rhombohedral LaPdGaAl (R3m), thallium-on-gallium substitution (Tl_Ga), 1 out of 8; HSE06 (remark: doubtful: it includes the strain energy of another functional's geometry); substitution energy E_sub 0.9 eV
tetragonal VPt8 (I4/mmm); PET-OMat-S (machine-learned potential); lowest zone-centre optic mode frequency (negative when imaginary) 88.74 cm^-1